Computed values

crystal, system, theory, remark, ¹⁷O isotropic hyperfine coupling constant [MHz], ¹⁷O hyperfine principal value (smallest in magnitude) [MHz], principal ¹⁷O hyperfine coupling constant of intermediate magnitude [MHz], largest-magnitude principal component of the oxygen-17 hyperfine interaction [MHz]
low-density a-InGaZnO4 (ρ = 4.75 g/cm³), "O atom (neighbours Zn at 1.92 Å (which has 4 O), Zn at 1.95 Å (4 O), In at 2.04 Å (2 O); 3.54 Å from the defect) at an O vacancy holding one H (charge 0; as H on metal; the missing O was bonded to 2 In and 1 Ga; nearest metals Ga at 1.8 Å, In at 2.0 Å, In at 3.0 Å, Zn at 3.1 Å and In at 3.8 Å)", LAK on r2SCAN geometries, not checked against measurements; a learned potential made the glass; this form is never the stable one in HSE06, -64.0, -42.0, -42.0, -109